{"compound": "Cs2Mo3O10", "space_group": "C2/c, #15", "method": "r2SCAN+U", "magnetization M [Bohr magnetons per atom]": 0.00}
{"compound": "NaAgF2", "space_group": "R-3m, #166", "method": "DFT-r2SCAN", "mean atomic volume [Å³ per atom]": 13.3}